r2SCAN gives •Si(Si)_3 with added OH near the interface between HfSiO4 and Si(001) (0.7 Å deep in Si, interface 1, top HfSiO4/Si(001) interface) (remark: one site in one model; the site was built around H, so may be tight; a lower structure may be missing; its depth differs with its charge; not checked against measurements) a ΔE of passivation with O2 and H2 molecular references at EF = E_midgap(Si), negative = exothermic of -4.13 eV and an E(products) − E(reactants) for passivation by H2O yielding 1/2 H2, with εF at silicon midgap of -1.64 eV.
HISS predicts that an N vacancy with added OH near the interface of Si3N4 on the polar faces of GaN (1.4 Å into the GaN from its (0001) gallium-face interface with Si3N4 (interface 1)) (remark: one site in one model; the passivant doesn't stay bonded at the defect; includes a wider rearrangement of the stack; not checked against measurements) has a ΔE_rxn for passivation against O2 and H2 molecules at a mid-gap EF of GaN (negative exothermic) of -4.52 eV and an energy of passivation by H2O with release of 1/2 H2 (exothermic if negative), Fermi level at mid-gap of GaN of -1.76 eV.
HISS predicts that an As dangling bond (backed by two Ga and one In) with added OH near the interface of Al2O3 on In0.5Ga0.5As(110) (depth 0.6 Å in In0.5Ga0.5As from interface 1, upper In0.5Ga0.5As(110)/Al2O3 interface) (remark: one site in one model; the defect moves or rebonds away from this site; the site was built around H, so may be tight; a lower structure may be missing; the passivant doesn't stay bonded at the defect; its depth differs with its charge; not checked against measurements) has a ΔE_rxn for passivation against O2 and H2 molecules at a mid-gap EF of In0.5Ga0.5As (negative exothermic) of -3.27 eV and an energy of passivation by H2O with release of 1/2 H2 (exothermic if negative), Fermi level at mid-gap of In0.5Ga0.5As of -0.51 eV.